bare TiN(100) versus amorphous SiO2 with 4.1 OH per nm², initial uptake of bis(ethylbenzene)molybdenum after the inhibitor 3-hexyne (100 Pa; a layer with a one-molecule gap in each cell wherever it stays), precursor gas at 10 Pa by transition-state theory on r2SCAN+rVV10 (no better than guessing on published processes) (remark: this method missed its lab check on sticking probabilities; first steps on ideal surfaces, not a film's selectivity; one patch of a glass that a learned potential made; the limits are for a further step that takes 1 s or no time; the slab has a lower form; this approach missed its lab check on selectivity; uptake on SiO2 is rough; uptake on TiN(100) is rough) => lower limit of log10 of the uptake rate on TiN(100) over that on SiO2 (150 °C) -3.7, lower limit of log10 of the uptake rate on TiN(100) over that on SiO2 (250 °C) -3.0, lower limit of log10 of the uptake rate on TiN(100) over that on SiO2 (350 °C) -2.5, upper limit of log10 of the uptake rate on TiN(100) over that on SiO2 (150 °C) -2.2, upper limit of log10 of the uptake rate on TiN(100) over that on SiO2 (250 °C) 0.9, upper limit of log10 of the uptake rate on TiN(100) over that on SiO2 (350 °C) 3.0
BuSH adsorbed on Ir(111), with a quarter layer of O in fcc hollows (2×2), molecularly adsorbed at 0.98 per nm² by rev-vdW-DF2 (remark: not checked against measurements) => adsorption energy (negative if bound) -1.79 eV
amorphous multicomponent oxide with In, Ga and Zn cations in a mole ratio of 1:1:4, O atom (neighbours Zn at 1.95 Å (which has 4 O), Zn at 1.98 Å (5 O), Zn at 2.03 Å (5 O), Zn at 2.12 Å (4 O); 2.5 Å from the defect) at interstitial H (charge 0; as H on metal; nearest metals Zn at 1.7 Å, Zn at 2.0 Å, Zn at 3.0 Å, Zn at 3.2 Å and In at 3.3 Å) by DFT (r2SCAN) (remark: a learned potential made the glass; the structure isn't a minimum in HSE06; this form is never the stable one in HSE06) => net s spin on the atom (in its PAW sphere) 0.005 electrons, net p spin on the atom (in its PAW sphere) 0.144 electrons
gas-phase dissociative electron attachment e⁻ + SiH3(dmae) → SiH3⁻ + dmae, dmae: 2-dimethylaminoethoxo by r2SCAN-D4//ωB97X-D3(BJ) (remark: not checked against measurements) => thermochemical threshold energy at 0 K 2.91 eV
the gas-phase protolysis In(CH3)3 + N2H4 → In(NH2NH)(CH3)2 + CH4 by transition-state theory with Eckart tunneling on PW6B95-D3(BJ)//ωB97X-D3(BJ) (remark: the same calculation in ωB97M-V missed its lab check on rates) => log10 of the rate constant in cm³ molecule⁻¹ s⁻¹ (100 °C, high-pressure limit) -23.8, log10 of the rate constant in cm³ molecule⁻¹ s⁻¹ (200 °C, high-pressure limit) -21.9, log10 of the rate constant in cm³ molecule⁻¹ s⁻¹ (300 °C, high-pressure limit) -20.5, log10 of the rate constant in cm³ molecule⁻¹ s⁻¹ (400 °C, high-pressure limit) -19.5
3R-MoS2 in #160, tantalum interstitial by r2SCAN+rVV10 with HSE06 band edges (remark: a lower state may be missing; spin-orbit coupling matters here, and is left out; less sure for a partly filled d or f shell; may be too deep; only probably shallow) => transition level above valence band (+1/0) 1.29 eV, transition level below conduction band (+1/0) 0.14 eV
H-terminated Si(001)-(2×1), reaction BH3(g) + H* → BH2* + H2(g) (exchange with a surface group; the two bonds swap partners) at a surface Si atom, in-plane supercell area 2.36 nm² by RPBE//r2SCAN+rVV10 (remark: not checked against measurements; other bonds change too) => reaction energy (from the separated reactants to the separated products) 0.03 eV
CH2CCH* decomposition to CH2* + CHC* on an Si-terminated IrSi(011) slab with axes labelled so that b < a < c by optB88-vdW//rev-vdW-DF2 (remark: not checked against measurements) => reaction energy (each species adsorbed separately) 0.43 eV
TiO2:Al (rutile, 2 Al_Ti + 1 V_O in 16 f.u.), lowest arrangement found, (100) film at -2% biaxial strain, space group Cm, the ideal rutile cell's axes by r2SCAN+rVV10 (remark: not checked against measurements; the rutile cell can't hold a distortion that may lower it; undoped rutile TiO2 comes out much too soft; includes local shifts around the defects) => mean polar displacement of Ti along a 0.036 Å, mean polar displacement of Ti along b 0.033 Å, mean polar displacement of Ti along c 0.000 Å, ionic polarization from formal charges 7.8 μC/cm²
m-HfO2, vanadium replacing hafnium, spin-polarized, total moment 0 μB at charge state +1 and 1 μB at charge state 0 by hybrid DFT (HSE06) (remark: such values missed their lab check) => emission width at 0 K (electron capture at charge +1) 0.54 eV
In-Zn-O in the amorphous phase (In:Zn at. ratio 1:3), Zn atom (bonded to 4 O; 3.41 Å from the defect) at an O vacancy holding two H (charge +2; as one H on metal and a hydroxyl; the missing O was bonded to 1 In and 3 Zn; nearest metals Zn at 1.9 Å, Zn at 1.9 Å, In at 2.4 Å, Zn at 2.5 Å and Zn at 3.0 Å) by HSE06 on r2SCAN geometries (remark: such values missed their lab check; a learned potential made the glass) => quadrupole coupling C_Q of ⁶⁷Zn -12.1 MHz
gas-phase dissociative ionization e⁻ + IrCp(PH3) → IrCp⁺ + PH3 + 2 e⁻ by B2GP-PLYP-D3(BJ)//ωB97X-D3(BJ) (remark: not checked against measurements) => thermochemical threshold energy at 0 K 8.89 eV
ZrPd2 in #139, r2SCAN-relaxed structure by DFT (r2SCAN) (remark: the lattice has imaginary phonons at 295 K in one or more functionals) => ballistic conductance per area (across the (001) plane) 0.442 ×10¹⁵ S/m², ballistic conductance per area (across the (100) plane) 0.672 ×10¹⁵ S/m², ballistic conductance per area (across the (110) plane) 0.670 ×10¹⁵ S/m², ballistic conductance per area (across the (101) plane) 0.639 ×10¹⁵ S/m², ballistic conductance per area (across the (111) plane) 0.656 ×10¹⁵ S/m²
rutile SnO2, lithium replacing tin, defect charge -3, conc. 1E20 cm-3, w/o free-carrier scattering, directional avg. by HSE06 (partly with r2SCAN force constants) + T-matrix and Boltzmann transport (remark: the same calculation in r2SCAN missed its lab check on dopants that give free carriers; the defect's scattering is probably a little low) => reduction of the lattice thermal conductivity at 300 K 36 %, added thermal resistivity at 300 K 12 m K/kW
electron-attachment-induced fragmentation of vapor-phase LaO(OH) into La(OH)⁻ and neutral O by r2SCAN-D4//ωB97X-D3(BJ) (remark: not checked against measurements) => thermochemical threshold energy at 0 K 6.79 eV
CH2CH + O → CH2C + OH reaction with all species adsorbed on Ni(111) by RPBE//rev-vdW-DF2 (remark: not checked against measurements) => reaction energy (each species adsorbed separately) -0.13 eV